Calculated properties

According to harmonic transition-state theory on optB88-vdW//rev-vdW-DF2, the reaction Ni(acac)2* → Ni(acac)* + acac* on Al/Ni-terminated NiAl(110) precovered with 1.8 acac per nm² (1.64 nm² cell, acac: acetylacetonate) (remark: the same calculation in rev-vdW-DF2 missed its lab check on clean surfaces' barriers; DFT didn't follow the whole path; may be too fast, as any rise to the separated fragments isn't counted) has a log10 k_fwd (s⁻¹) at 200 °C of 7.7, a log10 k_fwd (s⁻¹) at 300 °C of 8.6, a log10 k_fwd (s⁻¹) at 400 °C of 9.2 and a log₁₀ of the reaction probability per gas-surface collision at 300 °C, without blocking by the layer of 0.0.
At the r2SCAN meta-GGA level, Fe(i) in ZrO2 [#137] (remark: a lower state may be missing) shows a number of unpaired electrons in the +6 charge state of 2, a number of unpaired electrons in the +4 charge state of 2, a number of unpaired electrons in the +3 charge state of 1, a number of unpaired electrons in the +1 charge state of 3, a number of unpaired electrons in the 0 charge state of 2 and a local magnetic moment on the Fe atom in charge state +6, within its PAW sphere of 1.78 μB.
At the r2SCAN on r2SCAN+rVV10 geometries level, the reaction Si-H + HF → Si-F + H2 of one molecule with one Si-H bond in Si46N32C26H28 model of a-SiCN:H at 21 at% H (cleavage of one 1.47 Å bond chosen for a low-lying transition state, between an attacked Si bonded to 1 H, 2 N and 1 C and a leaving H bonded to 1 Si) (remark: the same calculation in r2SCAN+rVV10 missed its lab check on reaction energies; the glass is a bond-switching model; this glass's gap and easiest reactions may be those of defects) shows an energy of reaction (referenced to the free gas and pristine glass, with the byproduct desorbed to the gas phase, negative when favorable) of -1.24 eV.
According to HSE06 hybrid DFT, Ge(Si) in β-Si3N4 (charge -1, spin 1/2, about Cs symmetry, nucleus: Ge with 4 N at 1.88 to 1.92 Å, part of the defect and with the most spin) (remark: this charge is never the stable one; the isotropic part lacks core polarization) has a ⁷³Ge Fermi contact hyperfine interaction of -627 MHz and a b(⁷³Ge) (hyperfine tensor with A∥ = a + 2b) of -9.98 MHz.